* monoclinic HfO2 (space group P21/c), N on O's site next to interstitial F, charge -1, spin 1/2, on the O site with 3 Hf at a mean 2.08 Å, about C1 symmetry, nucleus: Hf with 7 O at 2.04 to 2.25 Å, 4.37 Å from the atom with the most spin: HSE06 (remark: this charge is never the stable one; the isotropic part lacks core polarization) isotropic component of the ¹⁷⁷Hf hyperfine tensor 7.63 MHz, b(¹⁷⁷Hf) in A∥ = a + 2b 1.06 MHz